* LaTiN2 (P4/nmm, tetragonal), double counting: following, bands: r2scan, kelvin: 600: r2SCAN+DMFT at 600 K magnetic ions' share of the states at the poorer edge of the gap by DMFT, taken as 0 if there is no gap or a wide band sets it 0.00 %
* NiPd5In2 (P4/nmm): PBEsol+DMFT at 600 K with a fixed double counting magnetic ions' share of the states at the poorer edge of the gap by DMFT, taken as 0 if there is no gap or a wide band sets it 0.00 %
* TiNb3S6 (P6322, hexagonal), double counting: fixed, bands: pbesol, kelvin: 600: PBEsol+DMFT at 600 K with a fixed double counting magnetic ions' share of the states at the poorer edge of the gap by DMFT, taken as 0 if there is no gap or a wide band sets it 0.00 %
* NbMn2 Laves phase, double counting: fixed, bands: r2scan, kelvin: 600: r2SCAN+DMFT at 600 K with a fixed double counting magnetic ions' share of the states at the poorer edge of the gap by DMFT, taken as 0 if there is no gap or a wide band sets it 0.00 %